DFT results

1. In$_{2}$Al$_{2}$P$_{3}$Sb [No. 8]: GGA-PBEsol lowest optical phonon at the zone centre (negative if imaginary) 50.82 cm⁻¹
2. Ga$_{3}$AlAs$_{2}$Bi$_{2}$ [No. 35]: GGA-PBEsol lowest optical phonon at the zone centre (negative if imaginary) 39.47 cm⁻¹, mean lattice thermal conductivity at 300 K 9.678 W/(m K), mean lattice thermal conductivity at 300 K with a single isotope of each element 9.738 W/(m K)
3. BaCoSiO$_{6}$ [No. 149]: GGA-PBEsol (remark: not the ground state) elastic constant C44 39.54 GPa, largest spin moment on one atom 1.459 μB, Poisson's ratio (Hill average) 0.326, longitudinal speed of sound in a polycrystal 6.067 km/s, transverse speed of sound in a polycrystal 3.082 km/s, elastic Debye temperature 440.4 K
4. MgLu2TiO6 [R-3]: PET-OMAD-S (machine-learned potential) shear modulus (Hill average) 64.84 GPa, Young's modulus (Hill average) 166.5 GPa, elastic constant C11 233.5 GPa, elastic constant C12 108.3 GPa, elastic constant C13 68.50 GPa, elastic constant C33 207.4 GPa
5. Sn2S3 [P-3m1], on the lattice of Sn2Se3: rVV10 calculated band gap 0.00 eV [measured: unstrained Sn2S3 (Pnma): band gap = 1.1 eV (single crystal, 300 K, indirect, XPS and IPES)]
6. HfTi3C2N2 [I4/mmm]: PET-OMAD-S (machine-learned potential) (remark: without LO-TO splitting) top optical phonon 723 cm⁻¹
7. Ru$_{3}$Zn [No. 123], on the lattice of Co3Zn: MACE-MPA-0 (machine-learned potential) (remark: without LO-TO splitting) top optical phonon 368 cm⁻¹
8. Hg$_{4}$MgS$_{4}$Se [No. 160]: r²SCAN density 6.592 g/cm³, mean distance to the nearest neighbour 2.542 Å, lattice constant a 4.201 Å, lattice constant c 51.11 Å, mean distance from the Mg site to its 4 nearest neighbours 2.532 Å
9. Ca$_{2}$NiPtGa [No. 44]: MS-PBEl density of states within about 0.2 eV of the Fermi level 0.474 states/eV per atom
10. BeZn$_{3}$S$_{4}$ [No. 160], +2.4% uniaxial strain along [1-100]: HSE calculated smallest direct gap 3.720 eV
11. Mg$_{5}$Y [No. 65], +1.2% shear strain between [001] and [100]: r²SCAN mean distance to the nearest neighbour 3.140 Å, shortest distance from Mg to its first shell of neighbours 3.015 Å, longest distance from Mg to its first shell of neighbours 3.366 Å
12. BaAg2SiSTe3 [Cm]: HSE calculated band gap 1.58 eV